{"formula": "SnNiAg₂", "sg": "P4/nmm, tetragonal", "xc": "r²SCAN", "ΔE_f [eV/atom]": 0.03}